DFT results

| Formula | Symmetry | System | Functional | Remark | Result | experiment |
|---|---|---|---|---|---|---|
| Cu₃CoNi₂P₃ | Amm2 | -1.5% biaxial strain in the (010) plane | PBE+rVV10L | - | D(EF) 0.520 states/eV per atom | - |
| Mn₃CoNi₂P₃ | Amm2 | - | LDA (VWN) | - | D(EF) 0.514 states/eV per atom; spin polarisation in the vicinity of the Fermi level -66.30 %; highest spin magnetic moment among all atomic sites 2.514 μ_B | - |
| HgPb₂Sn | Cm | - | r²SCAN | - | D(EF) 0.498 states/eV per atom; Fermi-surface average of vF 10.25 10⁵ m/s | - |
| Ge₂InGaTe₅ | P3m1 | at 2 GPa | rVV10 | - | D(EF) 0.379 states/eV per atom | - |
| TiN (titanium mononitride) | - | at 9 GPa | MS2 | - | D(EF) 0.395 states/eV per atom; Fermi-surface average of vF 7.552 10⁵ m/s; Hill-averaged shear modulus GH 220.9 GPa; Young's modulus (Voigt–Reuss–Hill average) 546.6 GPa; c11 753.8 GPa; c12 143.6 GPa | TiN (Fm-3m) at ambient pressure: Young's modulus 350 GPa; TiN (cubic, Fm-3m) at ambient pressure: shear modulus 192 GPa, C11 625 GPa, C12 165 GPa |
| HfZrCSe | R3m | -2.4% biaxial strain in the (0001) plane | GGA-PBE | doubtful: the smearing may have much effect on the result | D(EF) 0.324 states/eV per atom | - |
| TaMoS₂Se₂ | P3m1 | at 4.5 GPa | LDA | - | D(EF) 0.512 states/eV per atom | - |
| WTiO4 | Cmmm | - | MS2 | - | D(EF) 0.562 states/eV per atom | - |
| rock-salt carborundum | Fm3̄m | - | rev-vdW-DF2 | - | D(EF) 0.165 states/eV per atom; Fermi-surface average of vF 4.759 10⁵ m/s | - |
| MgCoNi2C | P4/mmm | +4.5% shear strain between [100] and [001] | GGA-PBE | - | D(EF) 0.721 states/eV per atom | - |
| MgLi₃ | P6₃/mmc | - | GGA-PBE | doubtful | D(EF) 0.395 states/eV per atom | - |
| RuNiGa₂ | P4/mmm | +1.5% shear strain between [100] and [001] | revPBE | - | D(EF) 0.358 states/eV per atom; Fermi-surface average of vF 5.327 10⁵ m/s; energy relative to the unstrained structure 0.864 meV per atom; shear stress component 1.296 GPa | - |
| Ir₂TlGe₂ | P3̄m1 | - | TPSS | - | D(EF) 0.239 states/eV per atom | - |
| YZr₃ | Pm3̄m | - | GGA-PBE | doubtful | D(EF) 1.742 states/eV per atom | - |
| PtPdGeSi | Pmn2₁ | - | GGA-PBE | - | D(EF) 0.299 states/eV per atom | - |
| Mg₃Au | P6₃/mmc | - | GGA-PBE | doubtful: the k-mesh, or the interpolation on it, may be too coarse | D(EF) 0.265 states/eV per atom | - |